{"compound": "In5As3Se3", "space_group": "#8", "system": "start: r²SCAN, carriers: holes", "method": "G0W0@r2SCAN, with spin-orbit coupling where it matters, at 300 K", "hole DOS effective mass (G0W0) [mₑ]": 0.48}
{"compound": "CdZnTe2", "space_group": "#122", "method": "G0W0@r2SCAN, with spin-orbit coupling where it matters, at 300 K", "hole DOS effective mass (G0W0) [mₑ]": 0.66}
{"compound": "AlAsO3", "space_group": "#148", "method": "G0W0@r2SCAN, with spin-orbit coupling where it matters, at 300 K", "hole DOS effective mass (G0W0) [mₑ]": 1.23}
{"compound": "LiAsO3", "space_group": "#15", "system": "start: r²SCAN, carriers: holes", "method": "G0W0@r2SCAN, with spin-orbit coupling where it matters, at 300 K", "hole DOS effective mass (G0W0) [mₑ]": 6.28}
{"compound": "Ga4GeSb2Te", "space_group": "#82", "system": "start: r²SCAN, carriers: holes", "method": "G0W0@r2SCAN, with spin-orbit coupling where it matters, at 300 K", "hole DOS effective mass (G0W0) [mₑ]": 0.27}
{"compound": "Rb3NaTe2", "space_group": "#31", "system": "start: r²SCAN, carriers: holes", "method": "G0W0@r2SCAN, with spin-orbit coupling where it matters, at 300 K", "hole DOS effective mass (G0W0) [mₑ]": 3.77}
{"compound": "Zr3SnO8", "space_group": "#215", "method": "G0W0@r2SCAN, with spin-orbit coupling where it matters, at 300 K", "hole DOS effective mass (G0W0) [mₑ]": 17.62}
{"compound": "GaAl2N3", "space_group": "#36", "method": "G0W0@r2SCAN, with spin-orbit coupling where it matters, at 300 K", "hole DOS effective mass (G0W0) [mₑ]": 1.64}
{"compound": "Sr2Ca2Bi2O", "space_group": "#139", "method": "G0W0@r2SCAN, with spin-orbit coupling where it matters, at 300 K", "hole DOS effective mass (G0W0) [mₑ]": 0.34}
{"compound": "HfGeO4", "space_group": "#141", "method": "G0W0@r2SCAN, with spin-orbit coupling where it matters, at 300 K", "hole DOS effective mass (G0W0) [mₑ]": 5.43}
{"compound": "KInTe2", "space_group": "#140", "method": "G0W0@r2SCAN, with spin-orbit coupling where it matters, at 300 K", "hole DOS effective mass (G0W0) [mₑ]": 2.23}